Calculated properties

Si on Ga's site with added H (charge +2; 1.8 Å into the amorphous InGa3Zn2O8 from the interface; nearest its centre are O at 0.9 Å, H at 1.7 Å and Si at 1.7 Å) in a stack of all-amorphous HfO2-on-InGa3Zn2O8 stack was studied in PBEsol on HSE06 geometries (remark: atoms' shifts narrowly missed their lab check; one small model of the interface; includes a wider rearrangement of the stack), where its initial-state In 3d binding-energy shift caused by the defect (one atom 2.9 Å from the defect's centre) equals 0.46 eV, its initial-state O 1s binding-energy shift caused by the defect (one atom 3.0 Å from the defect's centre, the lower in value of 2 sorts there) equals -0.12 eV, its initial-state O 1s binding-energy shift caused by the defect (one atom 3.0 Å from the defect's centre, the higher in value of 2 sorts there) equals 0.42 eV, its initial-state O 1s binding-energy shift caused by the defect (one atom 3.4 Å from the defect's centre) equals 0.43 eV, its initial-state Zn 2p binding-energy shift caused by the defect (one atom 3.7 Å from the defect's centre, the lower in value of 2 sorts there) equals 0.50 eV and its initial-state Zn 2p binding-energy shift caused by the defect (one atom 3.7 Å from the defect's centre, the higher in value of 2 sorts there) equals 0.57 eV.